Computed values

An In atom (bonded to 5 O; 2.60 Å from the defect) at interstitial H (charge +1; as a hydroxyl; nearest metals In at 2.6 Å, In at 2.6 Å, Zn at 3.7 Å, Zn at 3.7 Å and Zn at 3.8 Å) in underdense amorphous InGaZnO4 of density 4.75 g/cm³ was studied in DFT-r2SCAN (remark: such values missed their lab check, which had only other elements; a learned potential made the glass; the sign means little, as η is near 1), where its ¹¹⁵In C_Q equals -184 MHz and its asymmetry parameter η of the electric field gradient tensor equals 0.90.